At the ωB97M-V//r²SCAN+rVV10 level, the reaction O-H* + O-GaEt2* → (O)2GaEt* + C2H6 (later ligand exchange; following O-H* + GaEt3 → O-GaEt2* + C2H6; the grafted Ga is bonded to one O and one OH of the surface) on OH-terminated amorphous SiO₂ (4.1 OH/nm²) (A = 1.45 nm² per surface cell) (remark: r2SCAN+rVV10 missed its lab check on barriers; one patch of a glass that a learned potential made) shows an activation barrier of 1.22 eV and an E_a,rev (from adsorbed products) of 1.75 eV.